compound & space group & functional & remark & result \\
\hline
Sr2ZnRhO6 & P21/c & DFT (r2SCAN) & - & vibrational free energy (50 K) 54 meV/atom; vibrational free energy (100 K) 52 meV/atom; vibrational free energy (200 K) 40 meV/atom; vibrational free energy (298 K) 19 meV/atom; vibrational free energy (600 K) -82 meV/atom; vibrational free energy (1000 K) -273 meV/atom \\
Sr2Cu(SeO3)2Cl2 & P21/c & DFT (r2SCAN) & without LO-TO splitting & highest zone-center phonon 852 cm⁻¹ \\